Calculated properties

| compound | symmetry | theory | V/N [Å^3/atom] |
|---|---|---|---|
| NbZr | Pm-3m | mBEEF | 19.8 |